| Crystal | Space group | System | Theory | Result |
|---|---|---|---|---|
| ordered W0.5Mo0.5N | Pnnm, #58 | +0.8% isotropic strain within the (001) plane | PBE | lattice parameter a 4.989 Å; b-axis lattice constant 5.795 Å; unit-cell edge length c 2.837 Å; crystal density 12.46 g cm⁻³; mean nearest-neighbour distance 2.192 Å; shortest bond length from Mo to its first coordination sphere 2.193 Å |
| Tm2Ni17B3 | R-3m, #166 | - | PBE | lattice parameter a 8.557 Å; unit-cell edge length c 12.23 Å |
| Pb3SSe2 | P-3m1, #164 | - | PBEsol | lattice parameter a 4.266 Å; unit-cell edge length c 10.46 Å; crystal density 8.179 g cm⁻³; mean nearest-neighbour distance 3.004 Å |
| SnGeBi4Te8 | - | sheet, +0.75% uniaxial strain in its plane, at right angles to a shortest lattice vector | PBE | lattice parameter a 4.406 Å; b-axis lattice constant 7.721 Å; mean nearest-neighbour distance 3.073 Å; geometric thickness (center to center of the outermost atoms) 11.18 Å; shortest bond length from Bi to its first coordination sphere 3.066 Å; maximum distance from Bi to its first-shell neighbors 3.350 Å |
| Mn2S3 | R-3c, #167 | - | PBEsol | lattice parameter a 5.683 Å; unit-cell edge length c 15.54 Å; crystal density 4.725 g cm⁻³; mean nearest-neighbour distance 2.270 Å |
| ordered Ga0.5Al0.5N | P3m1, #156 | - | PBE | lattice parameter a 3.172 Å; unit-cell edge length c 5.143 Å; crystal density 4.621 g cm⁻³; mean nearest-neighbour distance 1.922 Å |
| SrPbTiSnO6 | Pmmm, #47 | under 2.5 GPa | r²SCAN | lattice parameter a 3.997 Å; b-axis lattice constant 5.617 Å; unit-cell edge length c 5.633 Å; crystal density 7.318 g cm⁻³; mean nearest-neighbour distance 2.132 Å; average distance from the Pb site to its 12 nearest neighbors 2.828 Å |
| AgCu2Sb | R-3m, #166 | under 4.5 GPa | r²SCAN | lattice parameter a 4.480 Å; unit-cell edge length c 21.92 Å; crystal density 9.328 g cm⁻³; mean nearest-neighbour distance 2.621 Å |
| ordered NiIn0.25Ga0.25Al0.5 | Pmmm, #47 | - | PBEsol | lattice parameter a 2.896 Å; b-axis lattice constant 5.864 Å; unit-cell edge length c 5.925 Å; crystal density 7.810 g cm⁻³; mean nearest-neighbour distance 2.486 Å |
| ordered Sn0.5Ge0.5S0.5Se0.5 | Pmc21, #26 | +2% isotropic strain within the (001) plane | rev-vdW-DF2 | lattice parameter a 3.993 Å; b-axis lattice constant 4.584 Å; unit-cell edge length c 10.87 Å; crystal density 5.049 g cm⁻³; mean nearest-neighbour distance 2.580 Å; shortest bond length from Ge to its first coordination sphere 2.526 Å |
| ordered In0.5Al0.5Sb | P-4m2, #115 | -1.5% isotropic strain within the (001) plane | PBEsol | lattice parameter a 4.406 Å; unit-cell edge length c 6.402 Å; crystal density 5.149 g cm⁻³; mean nearest-neighbour distance 2.694 Å; shortest bond length from Al to its first coordination sphere 2.665 Å; maximum distance from Al to its first-shell neighbors 2.665 Å |
| MoCrS4 | P-6m2, #187 | +1.2% isotropic strain within the (0001) plane | PBE+D3(BJ) | lattice parameter a 3.124 Å; unit-cell edge length c 11.92 Å; crystal density 4.551 g cm⁻³; mean nearest-neighbour distance 2.351 Å; shortest bond length from Mo to its first coordination sphere 2.395 Å; maximum distance from Mo to its first-shell neighbors 2.395 Å |